Computed values

crystal & symmetry & theory & result \\
\hline
Cr$_7$Ge & P2$_1$/m & r2SCAN & computed energy band gap 0.00 eV \\
F$_7$NbSc & Fmmm & r2SCAN+rVV10 & magnetic moment 0.00 μB/atom \\